Calculated properties

monoclinic Cd1 Mn1 Te2 (Cm, monoclinic), (001) in-plane biaxial strain of +2% by r2SCAN → distance from tellurium to the furthest atom in its first coordination sphere 2.850 angstrom, out-of-plane strain normal to (001) -1.669 %